Simulation summary

| Crystal | Symmetry | Case | Method | Remark | Result |
|---|---|---|---|---|---|
| Pd3Cu2AgIn2 | #160 | - | GGA-PBEsol | - | DOS within ~0.2 eV of EF 0.362 states/eV per atom |
| Nb5Pt | #12 | - | WC | - | DOS within ~0.2 eV of EF 0.814 states/eV per atom |
| 6R-tantalum(IV) sulfide | - | under +1.2% shear between [11-20] and [0001] | r2SCAN+D3(BJ) | - | DOS within ~0.2 eV of EF 0.563 states/eV per atom; E_strain 0.135 meV per atom; shear stress 0.201 GPa |
| vanadium ditelluride | #160 | - | rev-vdW-DF2 | - | DOS within ~0.2 eV of EF 0.491 states/eV per atom; average Fermi velocity 2.422 10⁵ m/s; near-EF spin polarization -48.43 %; largest local magnetic moment (spin contribution) 0.845 μB |
| Mo2As3 | C2/m | +2% uniaxial strain along [001] | r²SCAN | - | DOS within ~0.2 eV of EF 0.356 states/eV per atom; E_strain 3.051 meV per atom; σ_uniaxial (tensile > 0) 3.004 GPa |
| gamma-TiCu | - | under +2.25% shear between [001] and [100] | HSE | - | DOS within ~0.2 eV of EF 0.434 states/eV per atom; average Fermi velocity 4.731 10⁵ m/s; E_strain 1.928 meV per atom; shear stress 1.830 GPa |
| HfTi3WC5 | R3m | - | r²SCAN | - | DOS within ~0.2 eV of EF 0.216 states/eV per atom |
| LaAuGa6 | #123 | (001) plane strained biaxially by -1.5% | r²SCAN | - | DOS within ~0.2 eV of EF 0.260 states/eV per atom; E_strain 3.876 meV per atom; mean in-plane stress σ∥ (positive = tensile) -1.912 GPa |
| 1T-palladium diselenide | - | under +3.6% shear between [0001] and [1-100] | DFT-LDA | - | DOS within ~0.2 eV of EF 0.406 states/eV per atom; average Fermi velocity 5.886 10⁵ m/s; E_strain 2.216 meV per atom; shear stress 1.197 GPa |
| WCo2Zn | #123 | - | HSE | - | DOS within ~0.2 eV of EF 0.454 states/eV per atom; average Fermi velocity 6.376 10⁵ m/s; polycrystalline shear modulus in the Voigt-Reuss-Hill approximation 124.7 GPa; isotropic Young's modulus in the Voigt–Reuss–Hill (VRH) scheme 316.6 GPa; elastic stiffness constant C11 429.3 GPa; elastic stiffness constant C12 122.6 GPa |
| TiPdAu | #107 | - | DFT-LDA | - | DOS within ~0.2 eV of EF 0.539 states/eV per atom; average Fermi velocity 3.550 10⁵ m/s |
| rutile molybdenum dioxide | #136 | +1.5% biaxial (110) strain at constant perpendicular cell length | r²SCAN | - | DOS within ~0.2 eV of EF 0.204 states/eV per atom; near-EF spin polarization 100 %; largest local magnetic moment (spin contribution) 1.423 μB; E_strain 10.51 meV per atom; mean in-plane stress σ∥ (positive = tensile) 9.475 GPa |
| Au5Sn | #12 | - | GGA-PBEsol | - | DOS within ~0.2 eV of EF 0.280 states/eV per atom |
| MnFe2Al | #123 | - | DFT-LDA | - | DOS within ~0.2 eV of EF 0.982 states/eV per atom; average Fermi velocity 2.808 10⁵ m/s; near-EF spin polarization -4.83 %; polycrystalline shear modulus in the Voigt-Reuss-Hill approximation 58.62 GPa; isotropic Young's modulus in the Voigt–Reuss–Hill (VRH) scheme 160.3 GPa; elastic stiffness constant C11 226.6 GPa |
| VCo3 | #221 | (111) plane strained biaxially by +1% | SCAN | - | DOS within ~0.2 eV of EF 0.598 states/eV per atom; average Fermi velocity 3.157 10⁵ m/s |
| CoAu3Al4 | #164 | - | GGA-PBEsol | - | DOS within ~0.2 eV of EF 0.503 states/eV per atom |
| Hf6CoSe2 | #189 | - | r²SCAN | - | DOS within ~0.2 eV of EF 0.486 states/eV per atom |
| HfZrPt2Pd4 | P4/mmm | -1.6% biaxial strain in the (110) plane | AM05 | doubtful: the average over energy may be far from the value at the Fermi level itself, and can even change the other way | DOS within ~0.2 eV of EF 0.264 states/eV per atom |
| BeSn2ZnTe4 | #12 | (001) plane strained biaxially by -3% | GGA-PBEsol | - | DOS within ~0.2 eV of EF 0.290 states/eV per atom; E_strain 11.92 meV per atom; mean in-plane stress σ∥ (positive = tensile) -2.593 GPa |
| rock-salt niobium monocarbide | #225 | - | SCAN | - | DOS within ~0.2 eV of EF 0.349 states/eV per atom; average Fermi velocity 8.511 10⁵ m/s |
| CdSnS | P3m1 | -1.2% biaxial strain in the (0001) plane | LAK | - | DOS within ~0.2 eV of EF 0.317 states/eV per atom; average Fermi velocity 7.485 10⁵ m/s |
| Ru7Co | Fm-3m | - | WC | - | DOS within ~0.2 eV of EF 1.050 states/eV per atom |
| Ta5NbC2As2 | #38 | - | vdW-DF2 | doubtful | DOS within ~0.2 eV of EF 0.493 states/eV per atom |
| TaTiCo3Cu | R3m | +2.4% uniaxial strain along [0001] | HISS+SOC | - | DOS within ~0.2 eV of EF 0.551 states/eV per atom; E_strain 6.469 meV per atom; σ_uniaxial (tensile > 0) 6.575 GPa |
| Zr3AlN | Cmcm | +1.5% uniaxial strain along [001] | DFT-LDA | - | DOS within ~0.2 eV of EF 0.641 states/eV per atom |
| Ta3PbC | #63 | - | SOGGA11 | - | DOS within ~0.2 eV of EF 0.569 states/eV per atom |
| Al2Zr2TeSe | P4mm | +1% biaxial strain in the (110) plane | GGA-PBEsol | - | DOS within ~0.2 eV of EF 0.692 states/eV per atom; E_strain 1.296 meV per atom; mean in-plane stress σ∥ (positive = tensile) 0.915 GPa |
| CdGa2SiO6 | #187 | keeping the ZnGa2SiO6 lattice | rev-vdW-DF2 | - | DOS within ~0.2 eV of EF 0.075 states/eV per atom |
| Ti3Co2Cu | P4/mmm | - | HSEsol | - | DOS within ~0.2 eV of EF 0.843 states/eV per atom; elastic stiffness constant C11 93.44 GPa; elastic stiffness constant C12 302.7 GPa; elastic stiffness constant C13 173.2 GPa; elastic stiffness constant C33 231.1 GPa; elastic stiffness constant C44 54.73 GPa |
| zirconium digermanide | #129 | - | HSE | - | DOS within ~0.2 eV of EF 0.601 states/eV per atom |
| ScTe2 | #71 | +1.5% uniaxial deformation along [010], cell otherwise fixed | GGA-PBEsol | - | DOS within ~0.2 eV of EF 0.367 states/eV per atom; σ_uniaxial (tensile > 0) 2.057 GPa |
| Ru2Pt2PdMn2Ni | #12 | - | r2SCAN+rVV10 | doubtful | DOS within ~0.2 eV of EF 0.994 states/eV per atom; near-EF spin polarization 35.52 %; largest local magnetic moment (spin contribution) 3.697 μB |